Computed values

Task: estimate the PET-OMAD, harmonic (on a structure that the potential relaxed and DFT didn't) result for NaCl-type ScSe.
Answer: lowest zone-center optical phonon frequency (MLIP, imaginary shown as negative) 246 1/cm, ML-potential frequency of the top Gamma-point phonon excluding the LO shift 246 1/cm, lowest cell-doubling zone-boundary phonon frequency (MLIP, imaginary modes shown as negative) 72 1/cm, largest imaginary phonon frequency from a machine-learning potential (given as negative, 0 if none) 0 1/cm, phonon ω_max (MLIP) 250 1/cm and first moment of the normalised phonon DOS from a machine-learned potential 171 1/cm

Task: estimate the a learned potential, harmonic, on a structure that the potential relaxed and DFT didn't result for LiCaAs in P63/mmc.
Answer: lowest zone-center optical phonon frequency (MLIP, imaginary shown as negative) 92 1/cm, ML-potential frequency of the top Gamma-point phonon excluding the LO shift 441 1/cm, lowest cell-doubling zone-boundary phonon frequency (MLIP, imaginary modes shown as negative) -66 1/cm, largest imaginary phonon frequency from a machine-learning potential (given as negative, 0 if none) -66 1/cm and phonon ω_max (MLIP) 465 1/cm

Q: What does a learned potential, harmonic, on a structure that the potential relaxed and DFT didn't give for two-layer pseudowollastonite (CaO3Si)?
A: The lowest zone-center optical phonon frequency (MLIP, imaginary shown as negative) is 89 1/cm, the ML-potential frequency of the top Gamma-point phonon excluding the LO shift is 1189 1/cm, the lowest cell-doubling zone-boundary phonon frequency (MLIP, imaginary modes shown as negative) is 70 1/cm, the largest imaginary phonon frequency from a machine-learning potential (given as negative, 0 if none) is 0 1/cm, the phonon ω_max (MLIP) is 1200 1/cm and the first moment of the normalised phonon DOS from a machine-learned potential is 459 1/cm.

Task: estimate the a learned potential, harmonic, on a structure that the potential relaxed and DFT didn't result for H2NiTa2 in I-4, #82 (element: H).
Answer: lowest zone-center optical phonon frequency (MLIP, imaginary shown as negative) 82 1/cm, ML-potential frequency of the top Gamma-point phonon excluding the LO shift 1492 1/cm, lowest cell-doubling zone-boundary phonon frequency (MLIP, imaginary modes shown as negative) 71 1/cm, largest imaginary phonon frequency from a machine-learning potential (given as negative, 0 if none) 0 1/cm, phonon ω_max (MLIP) 1494 1/cm and first moment of the normalised phonon DOS from a machine-learned potential 599 1/cm